Calculated properties

Calculations on a free-standing slab model of the anatase (I41/amd) TiO2 (101) surface containing 6 cation layers (2×1 cell, bare, doped with 1 N for O and 1 F for O per 39 Å² cell, dopants in the middle layers) with r2SCAN+rVV10 (remark: not checked against measurements) yield a shortest F–N distance of 3.77 Å and an average change in bond vectors far from the dopants of 0.01 Å.